First-principles data

compound	symmetry	case	method	remark	result
Rh4CuZn3	I4/mmm	point defect V_{Zn}^0 (site 2 of 2), supercell size: 32 atoms, reference: pure elements	DFT (r2SCAN)	-	formation enthalpy 2.9 eV
GeSi5	Pmn2_1	-	DFT (PBEsol)	-	computed Eg (direct) 0.512 eV
La6IrSn2	P-62m	-	DFT (r2SCAN)	-	near-Fermi-level density of states (DOS, window half-width ≈ 0.2 eV) 1.286 states/eV per atom
Ti2RuAu	P4/mmm	-	r2SCAN+SOC	-	cell volume per atom 16 A^3/atom
La2TiRh4Si3	C222	As substituting for Si (4-fold site), 1 in 9	PET-MAD-S 1.6 (machine-learned potential)	-	substitution energy E_sub -0.3 eV
Y2CoZn	Fm-3m	-	SCAN+rVV10	-	near-Fermi-level density of states (DOS, window half-width ≈ 0.2 eV) 0.693 states/eV per atom; average vF 4.437 10⁵ m/s
In3Se2S	P3m1	point defect In_{Se}^0 (site 4 of 4), supercell size: 48 atoms, reference: pure elements	r2SCAN+D3(BJ)-ATM	doubtful	formation enthalpy 3.1 eV
GeSeTe	Pmm2	2D sheet, number of layers: 1	r2SCAN+rVV10	doubtful	workfunction 4.5 eV